DFT-PBEsol run on tetragonal RhCo4Ga5 (space group P4/mmm, No. 123), -1% uniaxial strain parallel to [001] finished: mean transverse strain = 0.380 %
PET-MAD-S 1.6 (machine-learned potential) run on tetragonal MgRh4Al3 (space group I4/mmm, No. 139) finished: shear modulus (Hill average) = 110.1 GPa, Young's modulus (Hill average) = 271.4 GPa, highest zone-centre vibration of the computed cell = 395.0 cm⁻¹, energy relative to the P4/mmm order = 1.375 meV/atom, Poisson's ratio (Hill average) = 0.232, longitudinal speed of sound in a polycrystal = 6.303 km/s
DFT-PBEsol run on rhombohedral Mg3Cu2In2 (space group R-3m, No. 166) finished: elastic constant C33 = 79.56 GPa, elastic constant C44 = 24.87 GPa, Poisson's ratio (Hill average) = 0.345, longitudinal speed of sound in a polycrystal = 4.057 km/s, transverse speed of sound in a polycrystal = 1.974 km/s, elastic Debye temperature = 248.6 K
vdW-DF-cx run on cubic VS (space group Fm-3m, No. 225) (remark: not the ground state) finished: net magnetic moment = 1.38 μB/atom
SevenNet-0 (machine-learned potential) run on monoclinic CdGa4P4Se (space group Cm, No. 8) finished: bulk modulus = 66 GPa
DFT (LDA) run on CoPt2Pd5 (space group I4/mmm), no spin finished: density of states within about 0.4 eV of the Fermi level = 1.926 states/eV per atom
DFT (r2SCAN) run on orthorhombic ZrZnPbAl (space group Pmmm, No. 47), (001) plane strained biaxially by -1.6% finished: longest distance from Pb to its first shell of neighbours = 3.076 Å, strain normal to the (001) plane = 1.845 %
r²SCAN+rVV10 run on hexagonal V4C2AsSe (space group P-6m2, No. 187) finished: volume = 11.9 Å³/atom
MVS run on trigonal Ta2VWN4 (space group P3m1, No. 156), -3.6% biaxial (0001) strain at constant perpendicular cell length finished: calculated band gap = 0.00 eV
DFT (r2SCAN) run on trigonal BAl2N2As (space group P3m1, No. 156) finished: elastic Debye temperature = 800.7 K
hybrid DFT (HSE06) run on Ba2ScFeO6 (space group P4/mmm), spins parallel finished: net magnetic moment = 0.35 μB/atom
DFT-PBEsol run on rhombohedral LaRu12B6 (space group R-3m, No. 166) finished: bulk modulus = 268 GPa
rVV10 run on C5H9Br4Hg2NO2 (space group P1), on the lattice of C5H9Cl4Hg2NO2 finished: hole mass (harmonic mean over directions) = 1.205 m_e
GFN1-xTB (tight binding) run on orthorhombic CaTi2O4 (space group Cmcm, No. 63), (001) plane strained biaxially by +0.5% finished: density of states within about 0.4 eV of the Fermi level = 1.322 states/eV per atom
DFT (r2SCAN) run on hexagonal SrPdCu4 (space group P-6m2, No. 187), (0001) plane strained biaxially by -0.75% finished: energy relative to the unstrained cell = 0.947 meV/atom, mean in-plane stress, positive in tension = -1.118 GPa
SevenNet-0 (machine-learned potential) run on rhombohedral MgMn2C (space group R3m, No. 160) finished: lowest optical phonon at the zone centre (negative if imaginary) = 144.3 cm⁻¹